DFT results

Task: estimate the r2SCAN result for intermetallic Ni2Pd8Cu [C2/m].
Answer: mean Ni Bader volume 10.9 Å³, mean Pd Bader volume 15.2 Å³ and mean Cu Bader volume 11.3 Å³

Task: estimate the r2SCAN+rVV10 result for 119Sn Mössbauer spectroscopy of Sn4GeSe6 [Cc].
Answer: mean isomer shift δ with respect to CaSnO3 or SnO2 3.50 mm/s